Calculated properties

[r²SCAN+rVV10] hydroxylated (101) surface of α-cristobalite SiO2, 4.9 OH nm⁻², all single silanols, reaction O-V(NEtMe)3* → O-VH(NEtMe)2* + MeN=CHMe (β-hydride elimination; following O-H* + V(NEtMe)4 → O-V(NEtMe)3* + HNEtMe; the grafted V is bonded to one O of the surface), 1.63 nm² cell: product-state bond length of the newly formed V–H bond = 1.69 Å